Simulation summary

At the r2SCAN+rVV10 level, KNaBeCl4 (space group P21/m) shows a 3p orbital population per K atom (occupied states) of 6.0, a potassium 3p band centre (filled states only, valence band top at zero) of -11.34 eV, a 3p orbital population per Cl atom (occupied states) of 5.5 and a chlorine 3p band centre (filled states only, valence band top at zero) of -1.35 eV.
According to r2SCAN meta-GGA, MgGa9Al2 (space group P6/mmm) has a 4s orbital population per Ga atom (occupied states) of 1.2, a DOS-weighted average of E − E_F over occupied Ga 4s states of -5.33 eV, a 4p orbital population per Ga atom (occupied states) of 1.9, a DOS-weighted average of E − E_F over occupied Ga 4p states of -4.27 eV, a 3p orbital population per Al atom (occupied states) of 1.9 and a DOS-weighted average of E − E_F over occupied Al 3p states of -4.77 eV.
According to r2SCAN meta-GGA, Cu2PdSnSe4 (space group I-42m) has a 5p orbital population per Sn atom (occupied states) of 2.0, a 4p orbital population per Se atom (occupied states) of 4.6 and a DOS-weighted average of E − E_F over occupied Se 4p states of -3.75 eV.
According to r2SCAN+rVV10, LiSn2IBr4 (space group C2/m) has a 5s orbital population per Sn atom (occupied states) of 2.0, a tin 5s band centre (filled states only, valence band top at zero) of -5.25 eV, a 5p orbital population per Sn atom (occupied states) of 1.5, a 5p orbital population per I atom (occupied states) of 5.3, an iodine 5p band centre (filled states only, valence band top at zero) of -1.41 eV and a 4p orbital population per Br atom (occupied states) of 5.4.
According to r2SCAN meta-GGA, EuCu2Ga3 (space group P6/mmm) has a 4s orbital population per Ga atom (occupied states) of 1.0, a DOS-weighted average of E − E_F over occupied Ga 4s states of -6.94 eV, a 4p orbital population per Ga atom (occupied states) of 2.4 and a DOS-weighted average of E − E_F over occupied Ga 4p states of -3.52 eV.
According to r2SCAN+U, RaNiOsO6 (space group P312) has a 3d orbital population per Ni atom (occupied states) of 8.2, a nickel 3d band centre (filled states only, valence band top at zero) of -2.63 eV, a 5d orbital population per Os atom (occupied states) of 4.6, an osmium 5d band centre (filled states only, valence band top at zero) of -6.13 eV, a 2p orbital population per O atom (occupied states) of 4.9 and an oxygen 2p band centre (filled states only, valence band top at zero) of -2.99 eV.
According to r2SCAN meta-GGA, VPd2Pt9 (space group P4/mmm) has a 3d orbital population per V atom (occupied states) of 3.7, a DOS-weighted average of E − E_F over occupied V 3d states of -2.42 eV, a 4d orbital population per Pd atom (occupied states) of 9.3, a DOS-weighted average of E − E_F over occupied Pd 4d states of -2.78 eV, a 5d orbital population per Pt atom (occupied states) of 8.9 and a DOS-weighted average of E − E_F over occupied Pt 5d states of -3.53 eV.
According to r2SCAN meta-GGA, La3AgAl (space group C2/m) has a 5d orbital population per La atom (occupied states) of 2.3, a DOS-weighted average of E − E_F over occupied La 5d states of -1.40 eV, a 4f orbital population per La atom (occupied states) of 0.1, a DOS-weighted average of E − E_F over occupied La 4f states of -1.00 eV, a 4d orbital population per Ag atom (occupied states) of 9.7 and a DOS-weighted average of E − E_F over occupied Ag 4d states of -5.05 eV.
According to r2SCAN meta-GGA, La3Y2Sn3 (space group P63/mcm) has a 5s orbital population per Sn atom (occupied states) of 1.3, a DOS-weighted average of E − E_F over occupied Sn 5s states of -7.17 eV, a 5p orbital population per Sn atom (occupied states) of 3.0 and a DOS-weighted average of E − E_F over occupied Sn 5p states of -1.84 eV.
According to r2SCAN+rVV10, CuHg2GaTe4 (space group I-42m) has a 4p orbital population per Ga atom (occupied states) of 1.9, a 5s orbital population per Te atom (occupied states) of 1.8, a tellurium 5s band centre (filled states only, valence band top at zero) of -11.64 eV, a 5p orbital population per Te atom (occupied states) of 4.6 and a tellurium 5p band centre (filled states only, valence band top at zero) of -2.99 eV.
According to r2SCAN+rVV10, Rb2Cu2ThTe4 (space group C2/m) has a 4p orbital population per Rb atom (occupied states) of 6.0, a rubidium 4p band centre (filled states only, valence band top at zero) of -11.95 eV, a 3d orbital population per Cu atom (occupied states) of 9.8, a copper 3d band centre (filled states only, valence band top at zero) of -2.15 eV, a 6d orbital population per Th atom (occupied states) of 2.5 and a 5f orbital population per Th atom (occupied states) of 0.6.
According to r2SCAN+rVV10, C18H48Si4Sn (space group R3) has a 5s orbital population per Sn atom (occupied states) of 1.3, a tin 5s band centre (filled states only, valence band top at zero) of -5.95 eV, a 5p orbital population per Sn atom (occupied states) of 2.9, a tin 5p band centre (filled states only, valence band top at zero) of -0.62 eV, a 3p orbital population per Si atom (occupied states) of 2.1 and a 2p orbital population per C atom (occupied states) of 3.5.
At the r2SCAN+rVV10 level, C14H17NO3S (space group P21) shows a 2p orbital population per N atom (occupied states) of 4.0, a nitrogen 2p band centre (filled states only, valence band top at zero) of -7.42 eV, a 3p orbital population per S atom (occupied states) of 1.4 and a sulfur 3p band centre (filled states only, valence band top at zero) of -6.04 eV.
At the r2SCAN+U level, double perovskite Sr2FeIrO6 (space group P21/c) shows a 3d orbital population per Fe atom (occupied states) of 5.7, a DOS-weighted average of E − E_F over occupied Fe 3d states of -6.44 eV, a 5d orbital population per Ir atom (occupied states) of 6.3, a DOS-weighted average of E − E_F over occupied Ir 5d states of -4.75 eV, a 2p orbital population per O atom (occupied states) of 5.1 and a DOS-weighted average of E − E_F over occupied O 2p states of -3.74 eV.
At the r2SCAN+rVV10 level, C30H22Co2N4O10 (space group P-1) shows a 2p orbital population per C atom (occupied states) of 2.5, a carbon 2p band centre (filled states only, valence band top at zero) of -5.74 eV, a 2p orbital population per O atom (occupied states) of 4.8 and an oxygen 2p band centre (filled states only, valence band top at zero) of -4.38 eV.
At the r2SCAN meta-GGA level, Cu5Au6Zn (space group P2/m) shows a 3d orbital population per Cu atom (occupied states) of 9.8, a DOS-weighted average of E − E_F over occupied Cu 3d states of -2.56 eV, a 5d orbital population per Au atom (occupied states) of 9.8, a DOS-weighted average of E − E_F over occupied Au 5d states of -4.93 eV, a 3d orbital population per Zn atom (occupied states) of 10 and a DOS-weighted average of E − E_F over occupied Zn 3d states of -7.84 eV.